First-principles data

crystal; symmetry; system; method; volume [Å³/atom]
Al₂O₇Ti₂; Fd-3m, cubic; -; rigid-ion Morse (force field); 10.0
C₂TaTi₃Tl₂; P3m1, trigonal; 4.5 GPa; MACE-MPA-0 (machine-learned potential); 15.3
NaFeP; P4/nmm; at 4.5 GPa; r2SCAN meta-GGA; 14.8
Cs₂NaO₄Sb; I-4, tetragonal; -; DFT (PBEsol); 21.4
PtBr2I2; Cmmm; -; r²SCAN+D3(BJ); 30.0
MoSe₂; P2₁/m, monoclinic; biaxially strained by -3.6% in the (001) plane; rev-vdW-DF2; 20.7
Cs₃NbSe₂Te₂; Fmm2, orthorhombic; -; PET-OMat-S (machine-learned potential); 47.3
Ba₂BrCINP; Pm, monoclinic; -; MACE-MPA-0 (machine-learned potential); 33.1
ordered In₀.₈₇₅Al₀.₁₂₅Sb; Amm2, orthorhombic; -; PET-MAD-S 1.6 (machine-learned potential); 34.2
Ba4TiRu3O12; R-3m; -; MACE-MPA-0 (machine-learned potential); 14.1
Ni₂Si₃W; Pmc2₁, orthorhombic; biaxially strained by -1.5% in the (100) plane; PET-OMAD-S (machine-learned potential); 12.5
Cu₄IrMo; F-43m, cubic; -; mBEEF; 12.1